First-principles data

DFT-r2SCAN gives interstitial nitrogen in monoclinic ZnGaInO$_{4}$ in P2/m (ordered cation arrangement, most stable geometry at each charge q) (remark: not checked against measurements) a relaxation volume (charge +2, Fermi level at the valence band top) of 17.7 Å³ and a relaxation volume (charge +2, Fermi level at the conduction band bottom) of 24.0 Å³.
rev-vdW-DF2//r2SCAN+rVV10 gives the reaction O-H* + SiMe3(OMe) → O-SiMe3* + MeOH (first ligand exchange) on amorphous SiO2 with 4.1 OH per nm² (1.45 nm² cell) (remark: r2SCAN+rVV10 missed its lab check on barriers; one patch of a glass that a learned potential made) an activation barrier (from the adsorbed state) of 1.41 eV, a transition-state energy (relative to the separated reactants) of 0.43 eV, a reverse barrier (from the adsorbed products) of 1.19 eV and an overall barrier (largest rise from any state to a later one, desorption included) of 1.41 eV.